First-principles data

r2SCAN predicts that As substituting for Si at the Σ5 (210)[001] symmetric tilt grain boundary in diamond-cubic Si (substituting for Si 3.6 Å from the boundary plane, charge +1, one solute atom per 0.99 nm²) (remark: not checked against measurements; no finite-size charge correction) has a segregation energy from a substitutional site in bulk Si (negative if bound) of 0.02 eV.